I41md NbAs(101) on Cccm SrGa2Te4(110), fit 2; r²SCAN+rVV10; minimum atom–atom distance between film and substrate: 2.75 Å; interface dipole: -0.933 eV
LaSe(100) on SrS(100); r²SCAN+rVV10; minimum atom–atom distance between film and substrate: 3.01 Å; interface dipole: 0.411 eV
I4/mmm In(110) on P63/mmc InSe(0001); r²SCAN+rVV10; minimum atom–atom distance between film and substrate: 3.55 Å; interface dipole: -0.272 eV
Au(111) on Ba$_2$TiO$_4$(10$\bar{1}$); r²SCAN+rVV10; minimum atom–atom distance between film and substrate: 2.14 Å; interface dipole: 1.83 eV
Fm-3m Cu(110) on Fm-3m SrF2(111); r²SCAN+rVV10; minimum atom–atom distance between film and substrate: 2.12 Å; interface dipole: 1.34 eV
Cmcm Fe3Al2Si4(001) on I-42d CuGaTe2(103); r²SCAN+rVV10; minimum atom–atom distance between film and substrate: 2.39 Å; interface dipole: -0.709 eV
δ-NbN(100) on cubic C(100); r²SCAN+rVV10; minimum atom–atom distance between film and substrate: 1.51 Å; interface dipole: -3.01 eV
NbAs$_2$(20$\bar{1}$) on CdTe(100), fit 2; r²SCAN+rVV10; minimum atom–atom distance between film and substrate: 2.77 Å; interface dipole: 0.349 eV
NdS(100) on SnO$_2$(110); r²SCAN+rVV10; minimum atom–atom distance between film and substrate: 2.18 Å; interface dipole: -3.50 eV
I4/m Ti4O5(100) on P4mm PbTiO3(100); r²SCAN+rVV10; minimum atom–atom distance between film and substrate: 1.88 Å; interface dipole: -0.612 eV
P4/mmm TiAlN2(001) [rock salt (100)] on Cmc21 Gd3GaO6(110); r²SCAN+rVV10; minimum atom–atom distance between film and substrate: 1.86 Å; interface dipole: 1.30 eV
TiIr$_3$(111) on CdAs$_2$(100); r²SCAN+rVV10; minimum atom–atom distance between film and substrate: 2.36 Å; interface dipole: 1.54 eV